First-principles data

r²SCAN+rVV10 gives the reaction N-H* + Ru(EtCp)2 → N-Ru(EtCp)* + EtCpH (Ru(EtCp)2 = bis(ethylcyclopentadienyl)ruthenium) at a full inhibitor layer of 1,2,4-triazole (bound by triazole + NH2* → C2H2N3* + NH3; 3.4 per nm²), less one molecule per cell, on a-Si₃N₄ with 4.3 NH₂/nm² and 4.3 NH/nm² (surface cell area 1.16 nm²) (remark: one patch of a glass that a learned potential made; the slab has a lower form) a Bader charge of the reacting N atom at the transition state of -1.63 e, a Bader charge of the reacting H atom at the transition state of 0.32 e, a Bader charge of the reacting Ru atom at the transition state of 0.74 e and a Bader charge of the reacting C atom at the transition state of -0.16 e.